rock-salt TaC (Fm-3m) / PW91 (remark: doubtful) / density of states N(E) averaged over approximately EF ± 0.4 eV 0.312 states/eV per atom